Simulation summary

| Compound | Symmetry | System | Functional | Remark | Result |
|---|---|---|---|---|---|
| LaPdAuSn2 | P21/m | (010) surface, 4.6 Å film | DFT (r2SCAN) | - | work function 4.2 eV |
| LaRhPdSi$_2$ (100) surface | I$\bar{4}$m2, #119 | 4.1 Å thick film | r2SCAN+SOC | doubtful: it includes the strain energy of another functional's geometry | surface energy 1.5 J/m2 |
| InAl3As4 | P3m1 | neutral As vacancy (site 2 of 4), 32-atom cell, from the pure elements | PBEsol+D3 | doubtful: it includes the strain energy of another functional's geometry | defect formation energy 3.5 eV |
| CuInSiO4 | Imma | Ga substituting for Si, 1 in 6 | optB86b-vdW | doubtful: it includes the strain energy of another functional's geometry | substitution energy 2.5 eV |
| TaW$_2$Mo | Imm2, #44 | neutral point defect $\mathrm{W_{Mo}}$, 36-site supercell | DFT (PBEsol) | - | density of states within about 0.4 eV of the Fermi level 0.420 states/eV per atom |
| FeB (iron monoboride) | Cmcm, #63 | point defect $\mathrm{Zn_{Fe}}$, on 1 of 12 sublattice sites | DFT (r2SCAN) | - | density of states within about 0.4 eV of the Fermi level 0.463 states/eV per atom; spin polarisation near the Fermi level -44.12 %; net spin moment of the cell 20.15 μB; largest spin moment on one atom 2.128 μB |
| CoPt2Ni3 | Cm | - | hybrid DFT (HSE06) | - | density of states within about 0.2 eV of the Fermi level 0.223 states/eV per atom; spin polarisation near the Fermi level -1.51 %; largest spin moment on one atom 2.218 μB |
| MgPd$_8$ (100) surface | I4/mmm, #139 | 4.1 Å thick film | DFT (r2SCAN) | - | mean distance to the nearest neighbour 2.663 Å; distance between the film's outermost nuclei 2.646 Å; shortest distance between two atoms 2.627 Å |
| CaAg$_2$SnS$_4$ | I$\bar{4}$2m, #121 | - | DFT (r2SCAN) | - | volume 26 Å³/atom |
| V$_2$Ir$_3$Zn | P4/mmm, #123 | point defect $\mathrm{Cu_{Zn}}$, on 1 of 4 sublattice sites | DFT (r2SCAN) | - | substitution energy 0.8 eV |
| Pt2Pd8Sn | P-1 | neutral Pt vacancy, 33-atom cell | DFT (r2SCAN) | - | mean outward shift of the defect site's first shell of neighbours -0.034 Å; largest shift of a host atom 0.097 Å |
| Rb2TiBr4I2 | C2/m | (110) surface, 12.4 Å film | DFT (r2SCAN) | - | ionization energy 6.1 eV |